Computed values

With PBEsol, we obtain for Sn2RbCsO3 (space group C2) (lattice parameters set to CsKSn2O3 values) (remark: doubtful) an ε_∞ (isotropic average) of 4.931 and a long-wavelength refractive index n_∞ averaged over polarisation directions of 2.221.
Calculations on HfLi3NaS4 (space group P-43m) with r2SCAN+D3(BJ) yield an ε_∞ (isotropic average) of 3.265, a long-wavelength refractive index n_∞ averaged over polarisation directions of 1.807 and a birefringence (n_e − n_o) of 0.000.
With LDA, we obtain for Al2CaSi2O8 (space group P-3) an ε_∞ (isotropic average) of 2.669, a long-wavelength refractive index n_∞ averaged over polarisation directions of 1.634 and a birefringence (n_e − n_o) of 0.009. In experiments on Al2CaSi2O8 (anorthite, P-1), the refractive index is 1.585 (average index) and the size of the birefringence is 0.013 (at 589 nm, approximate value).
Calculations on AgLuFr2I5Br (space group I4mm) with r2SCAN yield an ε_∞ (isotropic average) of 3.909, a long-wavelength refractive index n_∞ averaged over polarisation directions of 1.977 and a birefringence (n_e − n_o) of -0.046.
Calculations on KVOBr3Cl (space group P1) (+1.5% biaxial strain in the (001) plane) with PBEsol (remark: doubtful) yield an ε_∞ (isotropic average) of 4.852 and a long-wavelength refractive index n_∞ averaged over polarisation directions of 2.203.
Calculations on Rb3CsHFBr2 (space group Pm) with r2SCAN yield an ε_∞ (isotropic average) of 2.468 and a long-wavelength refractive index n_∞ averaged over polarisation directions of 1.571.
With PBEsol, we obtain for PbCa2SrTe2Se2 (space group P2/m) an ε_∞ (isotropic average) of 7.753 and a long-wavelength refractive index n_∞ averaged over polarisation directions of 2.784.
Calculations on ZnMgSe2 (space group Cm) with r2SCAN+D3(BJ)-ATM yield an ε_∞ (isotropic average) of 5.198 and a long-wavelength refractive index n_∞ averaged over polarisation directions of 2.280.
With LDA, we obtain for Al3BN4 (space group P-43m) ((110) biaxial strain, ε = +1%) an ε_∞ (isotropic average) of 4.822 and a long-wavelength refractive index n_∞ averaged over polarisation directions of 2.196.
Calculations on Sr2CAs2BrI (space group Cm) with LDA (remark: doubtful) yield an ε_∞ (isotropic average) of 5.678 and a long-wavelength refractive index n_∞ averaged over polarisation directions of 2.383.
With PBEsol, we obtain for Zn5CaO6 (space group P31m) (remark: doubtful) an ε_∞ (isotropic average) of 4.622, a mean phonon thermal conductivity κ_ph at a temperature of 300 K of 12.46 W m⁻¹ K⁻¹, a phonon thermal conductivity κ_ph in the plane normal to c at room temperature of 12.07 W m⁻¹ K⁻¹, a direction-averaged lattice contribution to the thermal conductivity at room temperature with every element isotopically pure of 13.01 W m⁻¹ K⁻¹ and a long-wavelength refractive index n_∞ averaged over polarisation directions of 2.150.
Calculations on Au2K3CsSb2 (space group Pm) (lattice parameters set to CsK3Au2As2 values) with r2SCAN (remark: doubtful) yield an ε_∞ (isotropic average) of 7.253 and a long-wavelength refractive index n_∞ averaged over polarisation directions of 2.693.